formula & symmetry & case & functional & remark & E_f [eV] \\
\hline
rhombohedral GeSb2Se4 & R3m & neutral Se antisite on the Ge site, 28-atom simulation cell, with respect to the elemental phases & SevenNet-l3i5 (machine-learned potential) & doubtful: it includes the strain energy of another functional's geometry & 1.30 \\
tetragonal N3Ti2Zr & I4/mmm & neutral vacant N site (next to 2 Ti and 4 Zr), 30-atom simulation cell, with respect to the elemental phases & DFT (PBE) & - & 2.76 \\
orthorhombic Al4As5Ga & Imm2 & neutral Al self-interstitial, 30-atom simulation cell, with respect to the elemental phases & DFT (PBEsol) & - & 3.06 \\
rhombohedral GeSb2Te4 & R3m & neutral Te self-interstitial, 28-atom simulation cell, with respect to the elemental phases & rev-vdW-DF2 & - & 2.25 \\
cubic As3Ga4P & P-43m & neutral vacant As site, 32-atom simulation cell, with respect to the elemental phases & SevenNet-0 (machine-learned potential) & - & 2.53 \\
hexagonal N3Nb2Ta & P-6m2 & neutral Nb antisite on the Ta site, 24-atom simulation cell, with respect to the elemental phases & PET-MAD-S 1.6 (machine-learned potential) & - & -0.05 \\
YScGaN3 & P3m1 & neutral N vacancy (next to 3 Sc and 3 Y), 24-atom cell, from the pure elements & DFT (r2SCAN) & - & 4.63 \\
η-carbide-type OPd2Zr4 & - & neutral interstitial H atom, 28-atom simulation cell, with respect to the elemental phases & SevenNet-l3i5 (machine-learned potential) & - & 1.44 \\
tetragonal Cu2PbS4Zn & I-4 & neutral vacant Cu site (site 1 of 2), 32-atom simulation cell, with respect to the elemental phases & DFT (PBEsol) & - & 1.15 \\
trigonal AlAs2Bi2Ga3 & P3m1 & neutral vacant Ga site (site 2 of 3), 32-atom simulation cell, with respect to the elemental phases & DFT (LDA) & doubtful: it includes the strain energy of another functional's geometry & 1.66 \\
AgCuIn4 & I422 & neutral Ag vacancy, 24-atom cell, from the pure elements & DFT (PBE) & doubtful: it includes the strain energy of another functional's geometry & 0.02 \\
epsilon-InSe & - & neutral vacant Se site (site 1 of 2), in the selenium-rich limit, using a cell of 32 atoms & DFT (LDA) & doubtful: it includes the strain energy of another functional's geometry & 2.56 \\
Hf4TiS10 & P-1 & neutral S vacancy (site 2 of 5), 30-atom cell, from the pure elements & DFT (LDA) & doubtful: it includes the strain energy of another functional's geometry & 3.36 \\
monoclinic O6Pb2TiZr & Pm & neutral vacant O site (next to 2 Zr), 30-atom simulation cell, with respect to the elemental phases & MACE-MPA-0 (machine-learned potential) & doubtful: it relaxed to a cell whose proportions differ from the given one's by over 8% & 5.34 \\
cubic Bi2Pt3S2 & I213 & neutral vacant S site, 28-atom simulation cell, with respect to the elemental phases & MACE-MPA-0 (machine-learned potential) & - & 2.09 \\
TiNbSiGe & Cm & neutral H interstitial, 32-atom cell, from the pure elements & r2SCAN+SOC & doubtful: it includes the strain energy of another functional's geometry & 0.83 \\
orthorhombic CdMgSe2Te2Zn2 & Cmm2 & neutral vacant Zn site, 32-atom simulation cell, with respect to the elemental phases & DFT (PBE) & doubtful & 2.63 \\
orthorhombic O5Ta2 & Pbam & neutral interstitial Cu atom, in the oxygen-rich limit, using a cell of 28 atoms & DFT (PBEsol) & - & 2.28 \\
GaSe & - & neutral Se vacancy in a sheet, 36-atom cell, Se-rich & WC & doubtful: it includes the strain energy of another functional's geometry & 2.70 \\
Ba2LaTaO6 & R-3 & neutral Ba vacancy, 30-atom cell, from the pure elements & SevenNet-l3i5 (machine-learned potential) & - & 7.42 \\
rhombohedral HgMgSeTe & R3m & neutral vacant Mg site, 28-atom simulation cell, with respect to the elemental phases & DFT (r2SCAN) & - & 3.85 \\
rhombohedral Ge3Si2 & R-3m & neutral vacant Ge site (next to 4 Si), in the germanium-rich limit, using a cell of 30 atoms & DFT (r2SCAN) & doubtful: it includes the strain energy of another functional's geometry & 3.98 \\
monoclinic GeN4Si2 & Pm & neutral vacant Ge site (site 1 of 2), 28-atom simulation cell, with respect to the elemental phases & SevenNet-0 (machine-learned potential) & - & 8.44 \\
orthorhombic Ge2Si4W3 & Fmm2 & neutral vacant Si site (next to 5 Si and 5 W), 27-atom simulation cell, with respect to the elemental phases & rSCAN & doubtful: it includes the strain energy of another functional's geometry & 2.48 \\